harmonic transition-state theory on rev-vdW-DF2 gives the reaction Ru(hfac)2(CO)2* → Ru(hfac)(CO)2* + hfac* on Ru(0001) (hfac: hexafluoroacetylacetonate) (remark: this method missed its lab check on barriers; the saddle is mainly another motion than the bond's breaking) a log10 of the forward rate constant in s⁻¹ (200 °C) of 2.2, a log10 of the forward rate constant in s⁻¹ (300 °C) of 4.3, a log10 of the forward rate constant in s⁻¹ (400 °C) of 5.8, a log10 of the backward rate constant in s⁻¹ (300 °C, per site at unit coverages) of -11.8 and a log10 of the reaction probability per collision from the gas (300 °C) of 0.0.
harmonic transition-state theory on r2SCAN+rVV10//rev-vdW-DF2 gives the surface reaction CH3CH2OH_ads → CH3CH2O_ads + H_ads on Ir(111) with 2.9 × 10¹⁴ cm⁻² of preadsorbed CH2CHCH2 (supercell area of 1.03 nm²) (remark: the same calculation in rev-vdW-DF2 missed its lab check on clean surfaces' barriers) a log10 of the forward rate constant in s⁻¹ (200 °C) of 6.8, a log10 of the forward rate constant in s⁻¹ (300 °C) of 7.7 and a log10 of the forward rate constant in s⁻¹ (400 °C) of 8.2.